DFT results

## first transition state in the aqueous oxidation of the Si-H bond of Si(OH)3-H by ClO⁻, 3 further explicit waters, etchant at 1 mol/L, multistep oxidation; at this point: Si-O forms
B3LYP-D4/C-PCM results
Si-H distance (bond to the leaving group): 1.471 Å
magnitude of the imaginary frequency: 68 cm-1
Si-O distance (forming bond): 2.239 Å
angle between the forming bond and the bond to the leaving group: 79 degrees

## first intermediate in the aqueous cleavage of the Si-H bond of SiH3-H by water (helped by NH3), 3 further explicit waters, etchant at 1 mol/L, associative path; at this point: adduct
B3LYP-D4/C-PCM results
Si-H distance (bond to the leaving group): 1.567 Å
Si-O distance (new bond): 1.959 Å
angle between the new bond and the bond to the leaving group: 177 degrees